DFT results

LDA predicts that Te_S (site 2 of 2) in monoclinic Y4AgSeS2 (P2/m, #10) (1 of 8 replaced) (remark: doubtful: it includes the strain energy of another functional's geometry) has a substitutional energy of 2.2 eV.
r2SCAN gives Sb_Ge in monoclinic HfGe2SiO8 (C2/m, #12) (1 of 4 replaced) (remark: doubtful) a substitutional energy of 2.9 eV.
GAM gives Ta_Sn (site 2 of 2) in tetragonal Ba4Sn3O10 (I4/mmm, #139) (1 of 6 replaced) (remark: doubtful: it includes the strain energy of another functional's geometry) a substitutional energy of -3.0 eV.
LDA predicts that Zn_Ni in orthorhombic YNiIn2 (Cmcm, #63) (1 of 8 replaced) (remark: doubtful: it includes the strain energy of another functional's geometry) has a substitutional energy of 0.4 eV.
r2SCAN gives Ga substituting for Fe (next to 8 Fe) in Fe3Ge (Fm-3m) (1 in 24) a substitutional energy of 0.7 eV.
PBEsol gives Fe_Pd (site 1 of 3) in rhombohedral Pd3CuSe6 (R3, #146) (1 of 12 replaced) (remark: doubtful) a substitutional energy of 0.1 eV.
BEEF-vdW predicts that Ag_Pd (5-fold site) in orthorhombic La2Pd3ZnSn4 (C222, #21) (1 of 9 replaced) has a substitutional energy of 1.2 eV.
r2SCAN predicts that Pb_Ge in hexagonal-diamond Ge (P63/mmc, #194) (1 of 48 replaced) has a substitutional energy of 0.9 eV.